Simulation summary

Q: What does LAK on r2SCAN geometries give for an O atom (bonded to 1 In, 1 Ga and 2 Zn; 3.32 Å from the defect) at an O vacancy holding one H (charge -1; as H on metal; the missing O was bonded to 3 In and 1 Zn; nearest metals Zn at 1.6 Å, In at 1.9 Å, In at 2.4 Å, In at 2.4 Å and Ga at 3.5 Å) in amorphous-phase InGaZnO4 (remark: such values missed their lab check; a learned potential made the glass; metals trap two of the electrons, and in HSE06 such forms are almost never as stable as charge +1)?
A: The ¹⁷O quadrupole coupling C_Q (eQV_zz/h) is 2.05 MHz.